{"formula": "amorphous In-Ga-Zn-O (In:Ga:Zn = 3:1:1)", "case": "In atom (neighbours O at 2.07, 2.12, 2.19, 2.26, 2.29 and 2.35 Å; nearest metal Zn at 3.17 Å), melt-quench model no. 7, without defects", "xc": "r²SCAN ΔSCF", "remark": "not checked against measurements; a learned potential made the glass", "ΔBE(In 3d) relative to the In mean in the defect-free film [eV]": -0.10}